DFT results

Calculations on Ta5W4Sb3 in P42/mmc with r²SCAN+rVV10 yield a V/N of 17.3 Å3/atom.

Calculations on PtSb2Sn in Immm, orthorhombic with r²SCAN+rVV10 yield a V/N of 25.9 Å3/atom.